Computed values

| compound | method | energy relative to the fluorite phase [meV atom⁻¹] |
|---|---|---|
| anatase hafnium oxide | SevenNet-0 (machine-learned potential) | -76.70 |
| monoclinic zirconia | r2SCAN+rVV10 | -45.64 |